Calculated properties

| Compound | Case | Functional | Remark | Result |
|---|---|---|---|---|
| interstitial O in amorphous InGaZnO4 (cooled at 3 K/ps) | charge -2, as an oxide ion, with O bonded to In at 2.11 Å, Zn at 2.12 Å, Ga at 2.12 Å, In at 2.16 Å | r2SCAN | a learned potential made the glass | highest harmonic wavenumber of the defect's atoms, with the host held 485 cm-1; Bader charge of that O -1.30 e |
| interstitial fluorine in amorphous indium gallium zinc oxide (In:Ga:Zn = 3:1:1) | q = -1, fluoride, d(F–In) = 2.20 Å, 2.32 Å, 2.52 Å | r2SCAN | a learned potential made the glass | highest harmonic wavenumber of the defect's atoms, with the host held 320 cm-1; Bader charge of that F -0.80 e |
| single F-for-O substitution in an amorphous oxide with cation composition In:Ga:Zn = 4:2:3 | charge -1, as a fluoride ion, with two electrons trapped near it, with F bonded to Zn at 2.15 Å, In at 2.20 Å, Zn at 2.26 Å | r2SCAN | a learned potential made the glass; in a larger cell the conduction band may take its electrons | highest harmonic wavenumber of the defect's atoms, with the host held 318 cm-1; Bader charge of that F -0.81 e |
| single Cl-for-O substitution in an amorphous oxide with cation composition In:Ga:Zn = 2:1:2 | charge -1, as a chloride ion, with two electrons trapped near it, with Cl bonded to Zn at 2.52 Å, In at 2.60 Å | r2SCAN | a learned potential made the glass; in a larger cell the conduction band may take its electrons; the ion has left its site, so it's more like an interstitial near a neutral vacancy | highest harmonic wavenumber of the defect's atoms, with the host held 232 cm-1; Bader charge of that Cl -0.70 e |
| interstitial O in amorphous In-Ga-Zn oxide (In:Ga:Zn = 4:1:1) | charge -2, as an oxide ion, with O bonded to In at 2.06 Å, In at 2.16 Å, In at 2.16 Å, In at 2.38 Å | r2SCAN | a learned potential made the glass | highest harmonic wavenumber of the defect's atoms, with the host held 600 cm-1; Bader charge of that O -1.30 e |
| amorphous indium gallium oxide (In:Ga = 1:1 in atomic ratio) with interstitial fluorine | total charge -1, fluoride configuration, F bonded 1.96 Å from one Ga and 1.96 Å from another | r2SCAN | a learned potential made the glass | highest harmonic wavenumber of the defect's atoms, with the host held 464 cm-1; Bader charge of that F -0.81 e |
| F-doped amorphous In-Ga-O (one F_O, In:Ga = 2:1) | q = +1, fluoride, d(F–Ga) = 1.91 Å, d(F–In) = 2.23 Å | r2SCAN | a learned potential made the glass | highest harmonic wavenumber of the defect's atoms, with the host held 408 cm-1; Bader charge of that F -0.80 e |
| single F-for-O substitution in an amorphous oxide with cation composition In:Ga:Zn = 1:1:2 | charge +1, as a fluoride ion, with F bonded to Zn at 2.05 Å, Zn at 2.09 Å, In at 2.21 Å | r2SCAN | a learned potential made the glass | highest harmonic wavenumber of the defect's atoms, with the host held 342 cm-1; Bader charge of that F -0.80 e |
| F-doped amorphous In-Zn-O (one F_O, In:Zn = 5:1) | charge -1, as a fluoride ion, with two electrons trapped near it, with F bonded to In at 2.19 Å, In at 2.20 Å | r2SCAN | a learned potential made the glass; in a larger cell the conduction band may take its electrons | highest harmonic wavenumber of the defect's atoms, with the host held 361 cm-1; Bader charge of that F -0.82 e |
| single N-for-O substitution in an amorphous oxide with cation composition In:Ga:Zn = 1:3:2 | charge -1, as a nitride ion, with N bonded to Ga at 1.89 Å, Ga at 1.97 Å, In at 2.07 Å, In at 2.26 Å | r2SCAN | a learned potential made the glass | highest harmonic wavenumber of the defect's atoms, with the host held 768 cm-1; Bader charge of that N -1.59 e |
| N on O's site in amorphous In-Ga-Zn oxide (In:Ga:Zn = 10:1:1) | charge -1, as a nitride ion, with N bonded to Ga at 1.88 Å, In at 2.16 Å, In at 2.20 Å | r2SCAN | a learned potential made the glass; in a larger cell the conduction band may take its electrons | highest harmonic wavenumber of the defect's atoms, with the host held 630 cm-1; Bader charge of that N -1.56 e |
| single F-for-O substitution in an amorphous oxide with cation composition In:Ga:Zn = 3:2:1 | charge -1, as a fluoride ion, with two electrons trapped near it, with F bonded to In at 2.15 Å, Zn at 2.23 Å, Ga at 2.29 Å | r2SCAN | a learned potential made the glass; in a larger cell the conduction band may take its electrons | highest harmonic wavenumber of the defect's atoms, with the host held 343 cm-1; Bader charge of that F -0.81 e |
| N on O's site in amorphous In-Ga-Zn oxide (In:Ga:Zn = 5:1:3) | charge -1, as a nitride ion, with N bonded to Ga at 1.88 Å, In at 2.09 Å, In at 2.12 Å, In at 2.18 Å | r2SCAN | a learned potential made the glass | highest harmonic wavenumber of the defect's atoms, with the host held 748 cm-1; Bader charge of that N -1.55 e |
| fluorine incorporated in place of oxygen in the amorphous In<sub>2</sub>O<sub>3</sub> network | charge +1, as a fluoride ion, with F bonded to In at 2.13 Å, In at 2.21 Å, In at 2.36 Å, In at 2.57 Å | r2SCAN | a learned potential made the glass | highest harmonic wavenumber of the defect's atoms, with the host held 439 cm-1; Bader charge of that F -0.81 e |
| one added water molecule (whole or as two hydroxyls) in amorphous Ga-Zn oxide (Ga:Zn = 2:1) | charge 0, as two hydroxyls, with O bonded to Zn at 2.03 Å, Zn at 2.10 Å, Zn at 2.11 Å, and O bonded to Ga at 1.88 Å, Zn at 2.09 Å | r2SCAN | a learned potential made the glass | highest harmonic wavenumber of the defect's atoms, with the host held 3772 cm-1; mean Bader charge of that O -1.25 e |
| amorphous indium gallium oxide (In:Ga = 1:5 in atomic ratio) with interstitial chlorine | charge -1, as a chloride ion, with Cl bonded to Ga at 2.38 Å, In at 2.70 Å | r2SCAN | a learned potential made the glass | highest harmonic wavenumber of the defect's atoms, with the host held 270 cm-1; Bader charge of that Cl -0.67 e |